First-principles data

We ran PET-OMat-S (machine-learned potential) on Mo2 O6 Ti1 V1 in R3 (+1.2% (0001) biaxial strain) and found that its energy relative to the unstrained cell is 2.502 meV/atom and its mean in-plane stress, positive in tension is 2.801 GPa.
When Cr1 Ta4 in R-3m is calculated with DFT (PBEsol), the lowest optical phonon at the zone centre (negative if imaginary) is 125.3 cm⁻¹.
We ran MS1 on Al1 O6 Ru1 Sr2 in Fm-3m (+1% (001) biaxial strain) (remark: not the ground state) and found that its magnetic moment is 0.30 μB/atom.
We ran r2SCAN meta-GGA on Cr1 Cu4 In1 in F-43m and found that its density of states within about 0.2 eV of the Fermi level is 0.418 states/eV per atom, its spin polarisation near the Fermi level is 0.11 %, its shear modulus (Hill average) is 49.45 GPa, its Young's modulus (Hill average) is 131.3 GPa, its elastic constant C11 is 177.4 GPa and its elastic constant C12 is 101.6 GPa.
When Ba2AgCu in P4/mmm is calculated with PET-MAD-S 1.6 (machine-learned potential), the bulk modulus is 31 GPa.
When As1 Na1 O5 Zr1 in C2/c is calculated with r2SCAN meta-GGA, the electron effective mass is 0.58 m_e.
We ran HSE06 hybrid DFT on Cd1 Pb3 S2 Se2 in R3m (+1.2% shear, axes [11-20] and [1-100]) (remark: without LO-TO splitting) and found that its highest zone-center phonon is 235 cm-1.
We ran r²SCAN+D3(BJ) on 3R-niobium(IV) sulfide in R3m (-0.5% (0001) biaxial strain) and found that its volume is 19.3 Å³/atom.